SiCO glass without hydrogen (carbon content 9 at.%, represented by Si₄₂C₁₀O₆₄), one Xe atom, at one cell's lowest site, centred 3.56 Å from the nearest atom of the undisturbed glass, closest contact Xe to O 3.57 Å
functional: rev-vdW-DF2 on r2SCAN+rVV10 geometries
remark: not checked against measurements; the glass is a bond-switching model
energy of solution from the gas phase (negative if energetically favourable): -0.38 eV

an extra Mo atom in amorphous SiBCN with 8% H, charge +1, Fermi level at mid-gap, mean over cells' lowest sites
functional: r2SCAN
remark: not checked against measurements; the glass is a bond-switching model; the guest binds to a flaw of the glass in some cells; the glass settled further in some cells
E_sol (ref. bulk Mo): 1.09 eV
insertion energy relative to an isolated Mo atom: -4.53 eV

added Al atom in a-Si₄O₅N₂, charge 0, mean over cells' lowest sites
functional: r2SCAN+rVV10 on r2SCAN geometries
remark: not checked against measurements; a learned potential made the glass; charge or spin leaves the guest in some cells
E_sol (ref. bulk Al): -0.05 eV
insertion energy relative to an isolated Al atom: -3.79 eV

tantalum carbide TaC (Fm-3m, no. 225), substitutional Mn on the C site
functional: PBEsol on r2SCAN geometries
remark: not checked against measurements
Mn impurity formation energy, referenced to bulk Mn and diamond: 4.86 eV